formula  symmetry  functional  permittivity at 633 nm (ε1)  permittivity at 633 nm (ε2)
Ca$_2$MgAu$_2$  C2/m, monoclinic  r²SCAN  -13  9.6
Mg$_5$Ni$_9$P$_7$  P$\bar{6}$, hexagonal  r²SCAN  -0.24  12
MoRu$_3$  Pmm2, orthorhombic  r²SCAN  -0.17  43
Sr$_2$Au$_3$Zn$_4$Ga  P$\bar{4}$m2, tetragonal  r²SCAN  -15  17
YRhCuAu  Pmmm, orthorhombic  r²SCAN  2.3  29
La$_3$AuZn$_3$  Imm2, orthorhombic  r²SCAN  -11  16
Ir$_2$ZnSn  I4/mmm, tetragonal  r²SCAN  -0.31  13
SrCu$_2$Zn  R3m, rhombohedral  r²SCAN  -10  5.5
Y$_2$RuSn$_2$  C2/m, monoclinic  r²SCAN  1.9  17
Mg$_3$HfCu$_8$  P3m1, trigonal  r²SCAN  -13  18
YSc2HfP4  P2/m  r²SCAN  8.8  9.0
AuSn$_3$P$_2$  I4/mmm, tetragonal  r²SCAN  -20  31
BaAuGa$_2$Sn  I4mm, tetragonal  r²SCAN  -0.19  20
Ti6PtTe2  P-62m  r²SCAN  -3.1  23
ScFe2RuC  P4/mmm  r²SCAN  5.0  23
Nb$_2$V$_4$Si$_3$C$_3$  C2/c, monoclinic  r²SCAN  2.0  19